Calculated properties

CoZrSc₃ [C2/m] by r²SCAN + spin-orbit coupling → orbital moment of Zr with magnetisation in the [1 0 0.60] direction -0.003 μB, orbital moment of Co with magnetisation in the [1 0 0.60] direction 0.049 μB, orbital moment μL of Zr for b-axis magnetisation 0.000 μB
Cmc21 Bi2SiO5(100) on Pnma MoO3(100) by r²SCAN+rVV10 with HSE06 band edges (remark: this method missed its lab check) → conduction band offset Ec(Bi₂SiO₅) − Ec(MoO₃) 2.42 eV
Ca2IrPtGe4 [Amm2] by r2SCAN meta-GGA → EFG Vzz (Ir) -10.4 ×10²¹ V/m², electric field gradient asymmetry η at the iridium nucleus 0.47, Ir NQCC (absolute value) 206 MHz, position of the highest-frequency peak in the iridium NQR spectrum 106 MHz, EFG Vzz (Pt) -9.19 ×10²¹ V/m², electric field gradient asymmetry η at the platinum nucleus 0.29
TiCa₂O₄ [Pnma], N(O), Wyckoff 4c, x = 0.05, y = 0.25, z = 0.72 by r²SCAN with HSE06 band edges → number of unpaired electrons in the +2 charge state 1
PdSn₃ on a GaAs(110) substrate by r²SCAN with HSE06 band edges (remark: this method failed its lab check) → Ec − EF at the interface 0.72 eV, EF − Ev at the interface 0.50 eV
Pt₂IrRuLa₈ [P2/m] by r2SCAN meta-GGA → EFG Vzz (Ir) 22.1 ×10²¹ V/m², electric field gradient asymmetry η at the iridium nucleus 0.53
Sc2MnCo3 [P63/mmc] by r2SCAN meta-GGA → Ranganathan–Ostoja-Starzewski anisotropy index 0.97
OsRb₂O₂F₄ [C2/m] by r2SCAN meta-GGA → Os NQCC (absolute value) 1030 MHz, position of the highest-frequency peak in the osmium NQR spectrum 515 MHz
CuAsO₃ [R3̄] by HSE06 + spin-orbit coupling (remark: The holes are so heavy that they may hop rather than move in bands, which the calculation assumes) → Sa (undoped, 600 K) -576 μV K⁻¹, Sa (undoped, 900 K) -375 μV K⁻¹, intrinsic Seebeck coefficient along the c axis at 600 K -540 μV K⁻¹, intrinsic Seebeck coefficient along the c axis at 900 K -356 μV K⁻¹
silicon-I, Al(Si)–B(Si) complex by HSE06 hybrid DFT → net spin magnetic moment ms at defect charge -1 1 μB, net spin magnetic moment ms at defect charge -2 0 μB
BiTeBr on WSe2 by HSE06 with a spin-orbit shift (remark: unreliable, as it has next to no gap) → computed Eg(WSe₂) 1.720 eV, computed Eg(BiTeBr) 1.226 eV
zinc-blende silicon carbide, neutral V(Si), Si-rich limit by r2SCAN meta-GGA → formation energy 7.6 eV
FeAg₃F₇ [Cmmm] by HSE06 hybrid DFT → largest sphere-integrated Fe moment magnitude 4.24 μB, largest sphere-integrated Ag moment magnitude 0.33 μB, largest sphere-integrated F moment magnitude 0.14 μB
BaHfOS2 [P4/mmm] by HSE06 + spin-orbit coupling → undoped Seebeck coefficient at 900 K in the density-of-states scattering model -1086 μV K⁻¹
MgY₂La [P4mm] by r2SCAN meta-GGA → EFG Vzz (La) -6.14 ×10²¹ V/m², electric field gradient asymmetry η at the lanthanum nucleus 0.16, La NQCC (absolute value) 30.6 MHz, position of the highest-frequency peak in the lanthanum NQR spectrum 6.54 MHz, EFG Vzz (Mg) 0.12 ×10²¹ V/m², electric field gradient asymmetry η at the magnesium nucleus 0.36
Ag3CoF7 [P1] by HSE06 hybrid DFT → largest sphere-integrated Co moment magnitude 3.15 μB, largest sphere-integrated Ag moment magnitude 0.61 μB, largest sphere-integrated F moment magnitude 0.14 μB
Au₃Sr₆Ba [P2₁/m] by r2SCAN meta-GGA → N(EF) 0.60 per eV per atom, band-structure Sommerfeld coefficient γ_band 14.1 mJ/(mol K²)
AlIn₃Sb₄ [I4̄2m], Sb(Al) by HSE06 hybrid DFT → ε(+2/+1) − Ev 0.44 eV, Ec − ε(+2/+1) 0.39 eV, ε(+1/0) − Ev 0.83 eV, Ec − ε(+1/0) 0.00 eV
HfZr3Fe4 [P4/mmm] by r2SCAN meta-GGA → spin-wave velocity along the fastest direction 69 km/s
In2O3 [Pbcn], interstitial In, in the growth that favours it most by r²SCAN with HSE06 band edges (remark: further charges may be stable) → midgap formation energy 0.30 eV
SiAs₄Se₈ [F4̄3m], V(Se), atomic position 16e: 0.62, 0.62, 0.62 by HSE06 hybrid DFT (remark: further charges may be stable) → ε(+2/0) − Ev 0.38 eV, Ec − ε(+2/0) 0.65 eV
Pd₉FeSb₂ [P4/mmm] by r²SCAN + spin-orbit coupling → orbital magnetic moment of iron with spins along c 0.052 μB, Fe orbital magnetic moment (spin quantization axis along a) 0.069 μB
IrRuSrSi₂ [I4̄m2] by r2SCAN meta-GGA → Ru NQCC (absolute value) 42.6 MHz, position of the highest-frequency peak in the ruthenium NQR spectrum 12.8 MHz, EFG Vzz (Ir) 17.6 ×10²¹ V/m², electric field gradient asymmetry η at the iridium nucleus 0.00, Ir NQCC (absolute value) 347 MHz, position of the highest-frequency peak in the iridium NQR spectrum 173 MHz
Al₈Pd₂Ir [C2/m], Mössbauer hyperfine parameters of 193Ir by r2SCAN meta-GGA → QS(Ir) 3.38 mm/s, EFG Vzz (Ir) 19.8 ×10²¹ V/m², electric field gradient asymmetry η at the iridium nucleus 0.83